First-principles data

At the RPBE at r2SCAN's lattice level, a complex of In-site Be and P-site N in zinc-blende indium phosphide (space group #216) (charge +2, Cs symmetry, local vibrational mode: the 3rd highest of 9 found about its light atoms, an asymmetric P-Be-P stretch) shows an ω_harm (64-site cell, 1 k-point) of 591 cm⁻¹.
According to r2SCAN+rVV10, a gain peak (mostly the C-H stretch of CH2 bonded to C and N) in the infrared difference spectrum (after less before, reacting groups only, field normal to the surface, 20 cm-1 line width) of the step Hf(NEtMe)4 → Hf(NEtMe)3* + NEtMe* on clean p(2×2)-reconstructed Si(100) surface with asymmetric dimers (A_cell = 1.2 nm²) (remark: the product may have lower forms) has a harmonic frequency ω of 2928 cm⁻¹.
At the rev-vdW-DF2 level, the band of the twist of SiH2 bonded to N and O (mixed with the C-C stretch of CH3 bonded to C; one mode per cell) at the reacting site before the step O-H* + O-SiH2(NHtBu)* → (O)2SiH2* + tBuNH2 (earlier: SiH2(NHtBu)2 binds at O-H and loses NHtBu as tBuNH2) on OH-terminated amorphous InGaZnO₄ (6.9 OH nm⁻²) (A_cell = 1.2 nm²) (remark: such values missed their lab check in r2SCAN+rVV10; one small patch, and a learned potential made the glass) shows a harmonic frequency ω of 782 cm⁻¹.
According to r2SCAN+rVV10, the band of the O-H stretch of weakly hydrogen-bonded OH bonded to La and Si (mixed with the O-H stretch of weakly hydrogen-bonded OH bonded to Si; one mode per cell) at the reacting site after the step La-O-H* + Hf(NMe2)4 → La-O-Hf(NMe2)3* + HNMe2 (earlier: LaCp3 binds at O-H and loses Cp as CpH, then H2O replaces the grafted group's Cp with OH, releasing CpH (twice)) on alpha-cristobalite SiO₂ (101) surface carrying 4.9 × 10¹⁴ single silanols/cm² (A_cell = 1.6 nm²) (remark: such values missed their lab check in r2SCAN+rVV10; other bonds also changed, which the equation doesn't show; the product may have lower forms) has a harmonic frequency ω of 3675 cm⁻¹ and a harmonic freq. (deuterated, H → D) of 2677 cm⁻¹.
According to PBEsol at r2SCAN's lattice, a complex of Be-site B and H at an interstitial site in alpha-beryllium oxide (charge 0, Cs symmetry, local vibrational mode: the 2nd highest of 3, a bend or wag of H across its bond to B) has a harmonic frequency ω of 1778 cm⁻¹.
At the PBEsol level, the band of the Si-Cl stretch of Cl bonded to Si (mixed with the symmetric Mo-Si stretch of Si bonded to Cl and three Mo; one mode per cell) at the reacting site before the step SiH2Cl* → SiH2* + Cl* (earlier: SiH2Cl2 dissociates at its bond to Cl) on uncovered (110) face of molybdenum (A_cell = 1.1 nm²) (remark: such values missed their lab check in r2SCAN+rVV10) shows a harmonic frequency ω of 577 cm⁻¹.
At the r2SCAN level, a complex of a C substitutional and O at an interstitial site in diamond-cubic germanium (space group #227) (at the measured lattice, charge 0, Cs symmetry, local vibrational mode: the 4th highest of 5) shows a harmonic frequency ω of 488 cm⁻¹ and a harmonic frequency with ¹³C substituted for ¹²C at the defect C atom of 470 cm⁻¹.
At the rev-vdW-DF2 level, the band of the wag of SH2 bonded to Zn (the lower in wavenumber of 2 such; one mode per cell) at the reacting site before the step S-H* + MoO2Cl2 → S-MoO2Cl* + HCl on zinc-blende ZnS(110), with one H2S for each top Zn, a third of them split into SH and H (1.2 nm² cell) shows a harmonic frequency ω of 524 cm⁻¹.
According to PBEsol at r2SCAN's lattice, a complex of O-site C and O-site N in monoclinic zirconia (charge +2, at a 3-fold site of O, C1 symmetry, local vibrational mode: the only one, mainly a stretch of N-C) (remark: its lab check passed, but had no case like this) has a harmonic frequency ω of 1709 cm⁻¹.
According to PBEsol, the band of the bend of OH bonded to Si (4 modes per cell) at the reacting site before the step O-H* + Hf(NMe2)4 → O-Hf(NMe2)3* + HNMe2 on (0001) face of beta-Si₃N₄ carrying 6.0 OH sites and 6.0 NH sites per nm² (A_cell = 1.5 nm²) (remark: such values missed their lab check in r2SCAN+rVV10) has an intensity-weighted mean harmonic frequency of 1033 cm⁻¹.
According to PBEsol, the band of the bend of CH bonded to two C and Ru (mixed with the C-C stretch of CH bonded to two C and Ru; the 4th highest in wavenumber of 6 such; 2 modes per cell) at the reacting site after the step RuCp2 → Ru(C5H5)* + C5H5* on uncovered (111) face of rhodium (A_cell = 1.0 nm²) (remark: such values missed their lab check in r2SCAN+rVV10; the product may have lower forms) has an intensity-weighted mean harmonic frequency of 987 cm⁻¹.
At the r2SCAN+rVV10 level, the band of the wag of CH2 bonded to N and Ru (mixed with the rock of CH3 bonded to N; one mode per cell) at the reacting site after the step NMe2* → MeN=CH2* + H* (earlier: NMe2 is adsorbed alone) on uncovered (0001) face of ruthenium (A_cell = 1.0 nm²) (remark: such values missed their lab check in r2SCAN+rVV10; the product may have lower forms) shows a harmonic frequency ω of 1063 cm⁻¹.